DFT results

| crystal | case | functional | remark | result |
|---|---|---|---|---|
| hydroxylated monoclinic HfO2(-111), with 2.3 terminal OH and 2.3 bridging OH per nm² | Hf atom (in C2H6HfO2; bonded to 2 O, and to 3 O of the surface) of the adsorbed product of the step O-H* + O-Hf(OMe)3* → (O)2Hf(OMe)2* + MeOH (earlier: Hf(OMe)4 monomer binds at O-H and loses OMe as MeOH), coverage 0.76 per nm² | PBEsol ΔSCF on r2SCAN+rVV10 geometries | not checked against measurements; the product may have lower forms; less sure for a transition metal in a compound | core-level Hf 4f7/2 binding-energy shift (relative to Hf bonded to 4 O in gaseous Hf(OMe)4) -0.45 eV |
| (101) face of alpha-cristobalite SiO₂ carrying 4.9 hydroxyls per square nanometre as single silanols | Hf atom (in C8H21HfN2O; bonded to O and 2 N, and to 2 O of the surface) of the adsorbed product of the step O-Hf(NEt2)3* + H2O → O-Hf(NEt2)2(OH)* + HNEt2 (earlier: Hf(NEt2)4 binds at O-H and loses NEt2 as HNEt2), 0.61 nm⁻² coverage | PBEsol ΔSCF on r2SCAN+rVV10 geometries | not checked against measurements; the product may have lower forms; less sure for a transition metal in a compound | core-level Hf 4f7/2 binding-energy shift (relative to Hf bonded to 4 N in gaseous Hf(NEt2)4) 1.00 eV |